Calculated properties

Compound & Symmetry & System & Functional & Remark & Result \\
\hline
CdPb$_5$S$_6$ & C2/m & - & DFT (PBEsol) & doubtful & effective mass of electrons 0.20 m₀ \\
Ag9In5 & P3m1 & Al substituting for In (site 2 of 5), 20% Al & DFT (r2SCAN) & - & a-axis lattice constant 3.037 angstrom; lattice parameter c 34.18 angstrom; doped-site bond distance d$_{avg}$, averaged over the 9 nearest neighbours 2.943 angstrom; volume change per atom -3.759 % \\
AuSn2Bi & R-3m & - & DFT (r2SCAN) & - & calculated band gap E$_g$ 0.00 eV \\
Ru$_2$PtGa$_3$ & P4/mmm & - & DFT (PBEsol) & - & D(E) averaged from about 0.2 eV below to about 0.2 eV above E$_F$ 0.468 states/eV per atom; Voigt–Reuss–Hill shear modulus 78.27 GPa; VRH Young's modulus 209.5 GPa; elastic stiffness c11 302.2 GPa; elastic stiffness c12 187.0 GPa; elastic stiffness c13 156.3 GPa \\
VSnS$_3$Te & P3m1 & neutral sulfur vacancy (site 1 of 3), 24-atom cell, chemical potentials of the pure elements & DFT (r2SCAN) & doubtful: it includes the strain energy of another functional's geometry & defect formation energy 2.67 eV \\
Ag2Cu3 & P42/m & - & hybrid DFT (HSE06) & - & D(E) averaged from about 0.4 eV below to about 0.4 eV above E$_F$ 0.236 states/eV per atom \\
FeRh$_2$In(110) surface & Fm-3m & 4.4 Å thick layer & r2SCAN+rVV10 & doubtful: it includes the strain energy of another functional's geometry & specific surface energy 1.88 J/m² \\
Zn$_2$AlNO$_2$ & Cmc2$_1$ & lead on the aluminum site, sublattice concentration 1/6 & hybrid DFT (HSE06) & doubtful: the moment doesn't fit the electron count, so bands are partly filled on this k-mesh & calculated largest energy gap near the Fermi level 1.323 eV; calculated highest occupied to lowest unoccupied eigenvalue gap 0.000 eV; net spin magnetization integrated over the cell 0.750 μB; largest atomic spin magnetic moment 0.159 μB \\
Pb4SnSeTe4 & R-3m & - & optB88-vdW & doubtful & effective mass of electrons 0.13 m₀ \\
Cd$_2$HgO$_3$ & R-3m & bismuth on the cadmium site, sublattice concentration 1/8 & SevenNet-0 (machine-learned potential) & - & ΔE$_{sub}$ -0.36 eV \\
Ni2AuZn & Pmmn & - & DFT (PBEsol) & - & elastic Debye temperature θ$_D$ 284.4 K \\
Zr$_2$Ir$_2$SiGe & Pmn2$_1$ & - & SevenNet-0 (machine-learned potential) & - & Voigt–Reuss–Hill shear modulus 39.46 GPa; VRH Young's modulus 110.0 GPa; highest Γ-point phonon frequency of the simulation cell 332.8 cm⁻¹; mixing enthalpy with respect to Pnma ZrIrGe and Pnma ZrIrSi 6.705 meV atom⁻¹; isotropic Poisson ratio (VRH) 0.394; longitudinal sound speed in the polycrystalline material 4.530 km s⁻¹ \\
haradaite (SrVSi$_2$O$_7$) & - & sulfur on the oxygen site (site 4 of 4), sublattice concentration 1/28 & hybrid DFT (HSE06) & - & calculated largest energy gap near the Fermi level 4.220 eV; calculated highest occupied to lowest unoccupied eigenvalue gap 4.220 eV; net spin magnetization integrated over the cell 4 μB; largest atomic spin magnetic moment 0.777 μB \\
NaAlP$_2$Se$_6$ & - & arsenic on the phosphorus site in a sheet, 7.14% As substitution & HISS & - & E$_{vac}$ − E$_{CBM}$ 3.64 eV \\
Mo$_2$S$_2$SeTe & Pm & - & MACE-MPA-0+D3(BJ) (machine-learned potential) & without LO-TO splitting & maximum zone-center phonon frequency (no LO-TO splitting) 405 cm⁻¹ \\
β-tellurium(VI) oxide & - & zirconium on the tellurium site, sublattice concentration 1/8 & hybrid DFT (HSE06) & doubtful: it includes the strain energy of another functional's geometry & ΔE$_{sub}$ -2.72 eV \\
Sr$_2$MgIn$_3$Al$_4$ & P-4m2 & gallium on the aluminum site (site 1 of 3), sublattice concentration 1/16 & hybrid DFT (HSE06) & - & ΔE$_{sub}$ -0.16 eV \\
ordered In$_{0.75}$Ga$_{0.25}$As(11-20) surface & P3m1 & 10.5 Å thick layer & hybrid DFT (HSE06) & doubtful: the run may have ended in a false, metastable or unconverged electronic or spin state & valence band maximum below the vacuum level 5.35 eV \\
ordered Si$_{0.5}$Sn$_{0.5}$(100) surface & Pmna & H-terminated 4.2 Å slab & r2SCAN+rVV10 & - & E$_{vac}$ − E$_{CBM}$ 3.22 eV \\
LaPdNi$_4$ & Cmmm & - & DFT (r2SCAN) & - & D(E) averaged from about 0.4 eV below to about 0.4 eV above E$_F$ 0.888 states/eV per atom; degree of spin polarisation around E$_F$ -57.61 %; largest atomic spin magnetic moment 0.559 μB \\
Ge$_2$SbPTe$_6$ & Pm & - & hybrid DFT (HSE06) & doubtful: it includes the strain energy of another functional's geometry & mixing enthalpy with respect to P21/m GeSbTe$_3$ and P21/m GePTe$_3$ 13.96 meV atom⁻¹ \\
LiNbO3-type zinc metatitanate & - & phosphorus on the oxygen site, sublattice concentration 1/24 & DFT (r2SCAN) & - & net spin magnetization integrated over the cell 1 μB; largest atomic spin magnetic moment 0.383 μB \\
Sr2Ca6Ir & Fm-3m & (111) surface, 19.5 Å film & hybrid DFT (HSE06) & - & WF 2.71 eV \\
NbSn2 & I4/mcm & (101) surface, 6.5 Å film & DFT (r2SCAN) & doubtful: the cells may differ in a second way, such as a distortion that only some of them made, so their differences needn't come from the stated change & D(E) averaged from about 0.2 eV below to about 0.2 eV above E$_F$ 0.675 states/eV per atom \\
Sc4ZrN4 & I4/m & Bi substituting for Sc, 1 in 16 & DFT (PBEsol) & - & D(E) averaged from about 0.4 eV below to about 0.4 eV above E$_F$ 0.360 states/eV per atom \\
TiNb$_2$C$_2$(110) surface & C2/c & 13.3 Å thick layer & DFT (r2SCAN) & - & specific surface energy 3.21 J/m² \\
MgLa$_4$Cu(110) surface & P4/mmm & 10.4 Å thick layer & DFT (PBEsol) & - & D(E) averaged from about 0.2 eV below to about 0.2 eV above E$_F$ 1.402 states/eV per atom \\
Ti$_8$C$_4$O$_3$ & C2/m & neutral carbon vacancy (site 3 of 3), 30-atom host supercell & DFT (r2SCAN) & - & D(E) averaged from about 0.4 eV below to about 0.4 eV above E$_F$ 0.460 states/eV per atom \\
Fe$_3$As(111) surface & Pm-3m & 8.3 Å thick layer & MS-B86bl & - & WF 4.26 eV \\
Y3Sb & P1 & neutral Y interstitial, 32-atom cell, Y-rich & DFT (PBEsol) & - & defect formation energy 2.00 eV \\
CaMgYZn(110) surface & P4mm & 7.6 Å thick layer & DFT (PBEsol) & - & specific surface energy 0.88 J/m² \\
BaAg2CuF8 & I-4 & - & HSE12s & - & largest atomic spin magnetic moment 0.865 μB \\